DFT results

compound & case & functional & remark & nuclear quadrupole interaction constant C_Q(¹¹⁵In) [MHz] \\
\hline
amorphous-phase InGaZnO4 & In atom (bonded to 6 O; 3.40 Å from the defect) at interstitial H (charge -1; as a hydroxyl; nearest metals Zn at 2.3 Å, Ga at 2.3 Å, In at 2.6 Å, Ga at 2.7 Å and Ga at 3.2 Å) & LAK on r2SCAN geometries & such values missed their lab check, which had only other elements; a learned potential made the glass; it may ionize in a larger cell; metals trap two of the electrons, and in HSE06 such forms are almost never as stable as charge +1; includes a lasting rearrangement of the glass & 239 \\